Q: What does r2SCAN meta-GGA give for orthorhombic Cu₂ZnO₄ in Pbcm?
A: The mean Cu Bader volume is 8.5 Å^3, the mean Zn Bader volume is 8.7 Å^3 and the mean O Bader volume is 10.6 Å^3.

Q: What does r2SCAN+U give for cubic Sr₂NiRuO₆ in Fm-3m?
A: The mean Sr Bader volume is 15.7 Å^3, the mean Ni Bader volume is 7.9 Å^3, the mean Ru Bader volume is 8.9 Å^3 and the mean O Bader volume is 12.0 Å^3.

Task: estimate the r2SCAN meta-GGA result for tetragonal Sc₃Hf₂Si₄ in P4₁2₁2.
Answer: mean Sc Bader volume 11.7 Å^3, mean Hf Bader volume 15.6 Å^3 and mean Si Bader volume 24.9 Å^3

Task: estimate the r2SCAN meta-GGA result for Y2Fe3Si5 in P4/mnc.
Answer: mean Y Bader volume 14.1 Å^3, mean Fe Bader volume 12.9 Å^3 and mean Si Bader volume 15.8 Å^3

Q: What does r2SCAN meta-GGA give for FeRh5 in C2/m?
A: The mean Fe Bader volume is 10.1 Å^3 and the mean Rh Bader volume is 14.2 Å^3.

Task: estimate the r2SCAN+rVV10 result for trigonal KNaNbCl₆ in P-31c.
Answer: mean K Bader volume 21.5 Å^3, mean Na Bader volume 9.1 Å^3, mean Nb Bader volume 12.1 Å^3 and mean Cl Bader volume 34.5 Å^3

Task: estimate the r2SCAN meta-GGA result for Sc3AuAl3Ge2 in P-62m.
Answer: mean Sc Bader volume 11.8 Å^3, mean Au Bader volume 34.4 Å^3, mean Al Bader volume 10.2 Å^3 and mean Ge Bader volume 30.1 Å^3

Q: What does r2SCAN meta-GGA give for monoclinic GaAl in C2/m?
A: The mean Ga Bader volume is 18.5 Å^3 and the mean Al Bader volume is 14.6 Å^3.

Q: What does r2SCAN+rVV10 give for rhombohedral La₄P₂Se in R-3m?
A: The mean La Bader volume is 28.8 Å^3, the mean P Bader volume is 32.0 Å^3 and the mean Se Bader volume is 33.3 Å^3.

Task: estimate the r2SCAN meta-GGA result for orthorhombic CoGe₃ in Cmce.
Answer: mean Co Bader volume 11.6 Å^3 and mean Ge Bader volume 16.8 Å^3

Task: estimate the r2SCAN meta-GGA result for AuTaS3 in Pnma.
Answer: mean Au Bader volume 22.0 Å^3, mean Ta Bader volume 12.0 Å^3 and mean S Bader volume 24.6 Å^3

Task: estimate the r2SCAN meta-GGA result for monoclinic Sc₄CoBi in C2/c.
Answer: mean Sc Bader volume 15.6 Å^3, mean Co Bader volume 28.7 Å^3 and mean Bi Bader volume 44.2 Å^3

Task: estimate the r2SCAN meta-GGA result for trigonal AcGa(PO₄)₂ in P-3.
Answer: mean Ga Bader volume 6.6 Å^3, mean Ac Bader volume 20.9 Å^3, mean P Bader volume 2.8 Å^3 and mean O Bader volume 14.3 Å^3

Task: estimate the r2SCAN meta-GGA result for Hf6IrSn in R-3.
Answer: mean Hf Bader volume 18.2 Å^3, mean Ir Bader volume 29.8 Å^3 and mean Sn Bader volume 28.0 Å^3

Task: estimate the r2SCAN meta-GGA result for Sr2Ag4Ga3Sn in P-4m2.
Answer: mean Sr Bader volume 19.9 Å^3, mean Ag Bader volume 24.4 Å^3, mean Ga Bader volume 20.9 Å^3 and mean Sn Bader volume 26.8 Å^3

Task: estimate the r2SCAN+rVV10 result for C12H26N6O8 in P-1.
Answer: mean C Bader volume 6.2 Å^3, mean H Bader volume 4.0 Å^3, mean O Bader volume 16.1 Å^3 and mean N Bader volume 16.5 Å^3

Q: What does r2SCAN meta-GGA give for CaCo2In9 in P6/mmm?
A: The mean Ca Bader volume is 18.9 Å^3, the mean Co Bader volume is 15.2 Å^3 and the mean In Bader volume is 25.0 Å^3.

Task: estimate the r2SCAN meta-GGA result for tetragonal Sr₂Ti₂SbAsOF₂ in I4mm.
Answer: mean Sr Bader volume 17.5 Å^3, mean Ti Bader volume 10.4 Å^3, mean Sb Bader volume 39.9 Å^3, mean As Bader volume 31.8 Å^3, mean O Bader volume 12.6 Å^3 and mean F Bader volume 14.2 Å^3

Task: estimate the r2SCAN meta-GGA result for Ni8RhTe8 in Fm-3m.
Answer: mean Ni Bader volume 13.9 Å^3, mean Rh Bader volume 18.2 Å^3 and mean Te Bader volume 27.4 Å^3

Task: estimate the r2SCAN+rVV10 result for triclinic C₁₂H₁₈FeO₆Sn in P-1.
Answer: mean Fe Bader volume 11.1 Å^3, mean Sn Bader volume 17.5 Å^3, mean H Bader volume 6.9 Å^3, mean C Bader volume 9.3 Å^3 and mean O Bader volume 18.1 Å^3

Task: estimate the r2SCAN meta-GGA result for La5Al2Sn5 in C2/m.
Answer: mean La Bader volume 25.8 Å^3, mean Al Bader volume 18.5 Å^3 and mean Sn Bader volume 38.3 Å^3

Task: estimate the r2SCAN meta-GGA result for hexagonal Zr₃NiRhPtAl₃ in P-6.
Answer: mean Zr Bader volume 13.9 Å^3, mean Ni Bader volume 24.8 Å^3, mean Rh Bader volume 25.6 Å^3, mean Pt Bader volume 28.7 Å^3 and mean Al Bader volume 10.5 Å^3

Task: estimate the r2SCAN meta-GGA result for tetragonal LaFeCoB₂ in I-4m2.
Answer: mean La Bader volume 20.7 Å^3, mean Fe Bader volume 11.4 Å^3, mean Co Bader volume 11.6 Å^3 and mean B Bader volume 11.6 Å^3

Q: What does r2SCAN meta-GGA give for orthorhombic Zr₄TiGa₃ in Pmm2?
A: The mean Zr Bader volume is 17.7 Å^3, the mean Ti Bader volume is 18.4 Å^3 and the mean Ga Bader volume is 22.6 Å^3.

Task: estimate the r2SCAN meta-GGA result for cubic SrNi₃P₃ in Pm-3n.
Answer: mean Sr Bader volume 18.6 Å^3, mean Ni Bader volume 13.5 Å^3 and mean P Bader volume 19.4 Å^3

Q: What does r2SCAN+rVV10 give for orthorhombic Ba₂BiSnTe₅ in Cmc2₁?
A: The mean Ba Bader volume is 29.1 Å^3, the mean Bi Bader volume is 28.0 Å^3, the mean Sn Bader volume is 26.2 Å^3 and the mean Te Bader volume is 44.6 Å^3.

Q: What does r2SCAN meta-GGA give for cubic HfTi₃CN₃ in Pm-3m?
A: The mean Hf Bader volume is 10.1 Å^3, the mean Ti Bader volume is 8.0 Å^3, the mean C Bader volume is 13.2 Å^3 and the mean N Bader volume is 11.5 Å^3.

Task: estimate the r2SCAN meta-GGA result for tetragonal ScGeTaO₆ in P4₂nm.
Answer: mean Sc Bader volume 8.3 Å^3, mean Ge Bader volume 6.1 Å^3, mean Ta Bader volume 9.0 Å^3 and mean O Bader volume 12.5 Å^3

Q: What does r2SCAN+U+rVV10 give for monoclinic KCaFeBr₅ in C2/c?
A: The mean K Bader volume is 23.2 Å^3, the mean Ca Bader volume is 13.7 Å^3, the mean Fe Bader volume is 14.8 Å^3 and the mean Br Bader volume is 42.4 Å^3.

Task: estimate the r2SCAN meta-GGA result for orthorhombic V₄CAs₂ in Pbam.
Answer: mean V Bader volume 10.1 Å^3, mean C Bader volume 11.5 Å^3 and mean As Bader volume 19.7 Å^3

Q: What does r2SCAN meta-GGA give for monoclinic ZrPd₈Cu₂ in C2/m?
A: The mean Zr Bader volume is 12.0 Å^3, the mean Pd Bader volume is 16.0 Å^3 and the mean Cu Bader volume is 11.6 Å^3.

Q: What does r2SCAN meta-GGA give for tetragonal MgNiBN in P4/nmm?
A: The mean Mg Bader volume is 5.1 Å^3, the mean Ni Bader volume is 11.8 Å^3, the mean B Bader volume is 5.9 Å^3 and the mean N Bader volume is 16.9 Å^3.